First-principles data

## orthorhombic NiCoTi2Si2(100) slab (Pmn21, no. 31), 5.5 Å thick
GGA-PBE results
electronic density of states near the Fermi level (within about 0.2 eV): 1.043 states/eV per atom

## delta-HfN(001) slab, 6.7 Å thick
WC results
electronic density of states near the Fermi level (within about 0.2 eV): 0.313 states/eV per atom

## orthorhombic NiCo2Fe3(010) slab (Cmmm, no. 65), 11.7 Å thick
GGA-PBE results
electronic density of states near the Fermi level (within about 0.2 eV): 0.983 states/eV per atom
near-EF spin polarization: -69.00 %
largest single-site spin moment (m_max): 2.930 μ_B

## orthorhombic PtTiSi2(100) slab (Pmn21, no. 31), 4.0 Å thick
GGA-PBEsol results
electronic density of states near the Fermi level (within about 0.2 eV): 0.559 states/eV per atom

## orthorhombic NbTiSi4(010) slab (Amm2, no. 38), 5.3 Å thick
GGA-PBEsol results
electronic density of states near the Fermi level (within about 0.2 eV): 0.662 states/eV per atom

## Cu(001) slab, 8.9 Å thick
r²SCAN results
remark: doubtful
electronic density of states near the Fermi level (within about 0.2 eV): 0.308 states/eV per atom

## trigonal Cu2Co(0001) slab (P-3m1, no. 164), 19.0 Å thick
GGA-PBEsol results
electronic density of states near the Fermi level (within about 0.2 eV): 0.871 states/eV per atom
near-EF spin polarization: -59.61 %
largest single-site spin moment (m_max): 1.612 μ_B

## ReFe3 (P63/mmc)
GGA-PBE results
electronic density of states near the Fermi level (within about 0.2 eV): 1.032 states/eV per atom